Computed values

Within r2SCAN, LaPdAg2 (space group I4/mmm) is found to have a net magnetization of 0.00 Bohr magnetons per atom.
Interstitial Na (Naᵢ) in monoclinic Cu₂HgSiTeS₃ (space group Cm) was studied in the study of a defect (r2SCAN, against HSE06's band edges), where its mid-gap defect formation energy in the most favourable chemical-potential limit equals 1.44 eV and its interstitial E_f at E_F = E_g/2 (elemental chemical potential) equals -0.57 eV.